Computed values

According to optB88-vdW, a slab model of the (101) surface of AgTiZr (with a thickness of about 10 Å) has a work function of 3.50 eV.
According to DFT (PBEsol), the (010) surface of Zn2NiSc3 (Cmmm) (13.7 Å thick layer) has a work function of 3.96 eV.
According to r2SCAN meta-GGA, the (010) surface of Sc2Fe2CSn2 (C2/m) (5.1 Å thick layer) has a work function of 3.69 eV.
At the HSE06 hybrid DFT level, the (001) surface of AlPt6Mg5 (Immm) (18.7 Å thick layer) shows a work function of 4.09 eV.
At the r2SCAN meta-GGA level, the (100) surface of ZrMn2Ge2 (I4/mmm) (5.6 Å thick layer) shows a work function of 4.49 eV.
At the DFT (PBEsol) level, the (11-20) surface of Y2SrS3 (P-3m1) (5.9 Å thick layer) shows a work function of 2.43 eV.
At the DFT (PBEsol) level, the (110) surface of ZrAuZn2 (F-43m) (9.1 Å film) shows a work function of 4.47 eV.
According to MGGAC, the (101) surface of SrCa4Mg (P4/mmm) (11.6 Å film) has a work function of 2.87 eV.
According to DFT (PBEsol), the (10-10) surface of Fe3Co2Pt (P-3m1) (14.0 Å film) has a work function of 4.45 eV.
According to r2SCAN meta-GGA, the (010) surface of MoZrSi (Pnma) (7.0 Å thick layer) has a work function of 3.86 eV.
At the DFT-LDA level, the (010) surface of CoV5 (Cmmm) (6.1 Å thick layer) shows a work function of 4.59 eV.
At the HSEsol level, the (11-20) surface of Hf2AlN MAX phase (P63/mmc) (7.9 Å film) shows a work function of 3.26 eV.
According to vdW-DF-C09, the (110) surface of TiMnFeCo (F-43m) (8.1 Å film) (remark: doubtful) has a work function of 4.39 eV.
At the TM level, the (10-10) surface of CrIr2 (P-62m) (6.2 Å film) (remark: doubtful) shows a work function of 5.03 eV.
According to HSE06 hybrid DFT, a slab model of the (100) surface of CuNiLaSi2 (≈8-Å-thick layer with the outermost Cu substituted by Au, indices in the ordered crystal's lattice basis) has a work function of 3.95 eV.
At the r2SCAN+SOC level, the (110) surface of Ti4AuZn (P4/mmm) (8.5 Å film) shows a work function of 4.26 eV.
At the DFT (PBEsol) level, the (010) surface of InPt2Ba2 (C2/c) (9.3 Å thick layer) shows a work function of 2.73 eV.
According to DFT-LDA, the (101) surface of PtMo (P4/mmm) (11.3 Å thick layer) has a work function of 5.37 eV.
According to HSE06 hybrid DFT, the (100) surface of NiIrCaP2 (I-4m2) (5.9 Å thick layer) has a work function of 3.96 eV.
At the r2SCAN meta-GGA level, the (101) surface of Cu4Ni2Ca (I4/mmm) (11.3 Å thick layer) shows a work function of 4.54 eV.
At the DFT (PBEsol) level, the (111) surface of Mn2Rh6B (Fm-3m) (4.5 Å film) shows a work function of 5.12 eV.
At the HISS level, a (110) film of Ta8Zn (about 14 Å thick, with Zr for the outermost Ta) shows a work function of 4.58 eV.
According to HSE06 hybrid DFT, the (100) surface of AgAuZr2 (I4/mmm) (8.5 Å thick layer) has a work function of 3.62 eV.
At the BEEF-vdW level, the (110) surface of TiNbCN (I41md) (9.2 Å film) shows a work function of 3.73 eV.
According to MS0, an atomically thin sheet of Ge2Te3 (P-31m) (4-layer) has a work function of 5.06 eV.
At the DFT (PBEsol) level, the (001) surface of Al2Nb3C (P4132) (3.5 Å thick layer) (remark: doubtful) shows a work function of 3.96 eV.
At the r2SCAN meta-GGA level, the (0001) surface of Sn4AuCo2 (R-3m) (9.0 Å thick layer) shows a work function of 4.27 eV.
According to rMS-RPBEl, the (100) surface of CoCuLaP2 (I-4m2) (3.9 Å thick layer) has a work function of 3.84 eV.
At the r2SCAN meta-GGA level, the (100) surface of PdSrSb (I41md) (6.7 Å thick layer) shows a work function of 3.51 eV.
According to HSE03, a (10-10) film of Sc6MnAs2 (about 12 Å thick (on the ordered crystal's own axes), with La for the outermost Sc) (remark: doubtful) has a work function of 2.59 eV.
At the HISS level, the (110) surface of AgCaBa4 (P4/mmm) (8.7 Å thick layer) shows a work function of 2.33 eV.
According to r2SCAN meta-GGA, the (110) surface of Ti4NO (I41md) (12.3 Å film) (remark: doubtful: the cells may differ in a second way, such as a distortion that only some of them made, so their differences needn't come from the stated change) has a work function of 3.47 eV.